* Li4Fe3CrO8 (C2/m): r2SCAN+U ΔE_f -2.05 eV/atom
* tetragonal ZrBe₂ (P4₂/mmc): r2SCAN ΔE_f -0.14 eV/atom
* LiCl·H2O (Pmm2): r2SCAN+rVV10 ΔE_f -1.48 eV/atom [experiment: LiCl(H2O)1 (phase not stated): formation enthalpy -170.31 kcal/mol, or -1.4771 eV/atom (298 K)]
* tetragonal Hf₅NiAu₄ (P4/n): PBE ΔE_f -0.49 eV/atom
* triclinic Ba₂SeBr₃ (P1̄): rev-vdW-DF2 ΔE_f -2.08 eV/atom
* rhombohedral LiVI₃ (R3c): r2SCAN+U+rVV10 ΔE_f -0.95 eV/atom
* trigonal CuAsCl (P3̄m1): r2SCAN+rVV10 ΔE_f -0.47 eV/atom
* LiMo2SbO8 (C2/c): r2SCAN ΔE_f -2.02 eV/atom